DFT results

ScAgAl (P-6m2) / hybrid DFT (HSE06) / E_f -0.4 eV atom⁻¹
NiAl3 (Pmmm, orthorhombic) / DFT (PBEsol) / θD from elastic constants 433.8 K
MgO (Fm-3m, cubic) / DFT (LDA) / bulk modulus K 173 GPa [expt.: bulk modulus = 163 GPa (periclase, adiabatic)]
TiSn3O8 (C222, orthorhombic) / LAK (remark: doubtful: it includes the strain energy of another functional's geometry) / ΔH_mix relative to TiO2 (I41/amd) and SnO2 (I41/amd) 13.04 meV per atom